Simulation summary

PBEsol+SOC predicts that Cu$_3$NCl$_2$I [#6] has a net magnetization of 0.12 μB per atom.
HSE12 predicts that Ru$_2$FeV$_5$ [#65] has a cell volume per atom of 12.6 Å^3/atom.
DFT (PBEsol) predicts that Zn$_2$Mg$_2$STe$_3$ [#25] ([100] axis strained uniaxially by +1%) (remark: doubtful) has a static dielectric constant κ of 9.9.
PBEsol+D3 predicts that Au$_2$Sr$_4$AsP [#10] (remark: doubtful: it includes the strain energy of another functional's geometry) has a formation energy of -0.82 eV/atom.
SCAN predicts that MnIrCoGe [F-43m] (at 3 GPa) has a net magnetization of 1.25 μB per atom.
rVV10 predicts that TiAuCl6 [P-1] has a calculated E$_{gap}$ of 0.00 eV.
DFT-LDA gives Ag$_2$Rb$_2$SeTe [#187] ((10-10) biaxial strain, ε = -2%) a wavenumber of the lowest-lying optical phonon at the Brillouin zone centre (negative if imaginary) of 43.44 cm^-1.
r2SCAN meta-GGA predicts that Pd$_2$CoRhAs$_2$ [#115] has a cell parameter a of 3.779 Å, a lattice parameter c of 6.154 Å, a mass density of 9.913 g/cm^3 and an avg. NN distance r$_{NN}$ of 2.400 Å.
r2SCAN meta-GGA gives CuRhHfSi$_2$ [#119] a cell parameter a of 3.746 Å, a lattice parameter c of 10.34 Å, a mass density of 9.183 g/cm^3 and an avg. NN distance r$_{NN}$ of 2.436 Å.
PET-MAD-S 1.6 (machine-learned potential) gives Li$_4$RbCsI$_6$ [#12] a formation energy of -1.62 eV/atom.
DFT (PBEsol) predicts that Zn$_3$MgCd$_2$Te$_6$ [#1] has a cell volume per atom of 30.8 Å^3/atom.
DFT (PBEsol) predicts that Hg$_5$CdSe$_2$Te$_4$ [#5] has a formation energy of -0.21 eV/atom.